DFT results

Calculations on Si-site C near the boundary between SiO2 and polar-face 4H-SiC (1.4 Å inside 4H-SiC from interface 2, SiO2/4H-SiC on the (000-1) C face) with TASK (remark: one site in one model; one charge is only metastable; includes a wider rearrangement of the stack; the same calculation in HSE06 missed its lab check) yield an E_t − E_v (0/-2), 4H-SiC of 3.14 eV and an E_t − E_v (-1/-2), 4H-SiC of 3.08 eV.